GGA-PBEsol run on PdNi2 [P-3m1] (remark: doubtful) finished: net magnetization = 0.56 μB/atom
HISS run on CsCrSb2S7 [C2] finished: net magnetization = 0.27 μB/atom
PBEsol+D3(BJ) run on PrSeCl [P4/nmm] finished: net magnetization = 0.67 μB/atom
rSCAN run on Ti3Au5 [P4/mmm] finished: net magnetization = 0.30 μB/atom
HSE run on V4Nb2MoWSe16 [Amm2] finished: net magnetization = 0.17 μB/atom
r²SCAN run on MgMnSe2 [P4/mmm] (remark: not the ground state) finished: net magnetization = 1.25 μB/atom
LDA run on Ni7Si [P-6m2] finished: net magnetization = 0.22 μB/atom
GGA-PBEsol run on half-Heusler NiMnSb [F-43m], (001) biaxial strain, ε = +0.75% finished: net magnetization = 1.33 μB/atom [experiment: unstrained NiMnSb (F-43m): saturation moment per atom 1.4 μB (ground state)]
RS-DDH run on CrGaF6 [R-3] finished: net magnetization = 0.38 μB/atom
r2SCAN+rVV10 run on Ge2Cu3ZnO6 [P4mm] (remark: doubtful) finished: net magnetization = 0.05 μB/atom
GGA-PBEsol run on Mg2NiGaO6 [R3], +1% (0001) biaxial strain, out-of-plane dimension fixed finished: net magnetization = 0.10 μB/atom
HSE run on MgMnF6 [Fm-3m], spins parallel finished: net magnetization = 0.38 μB/atom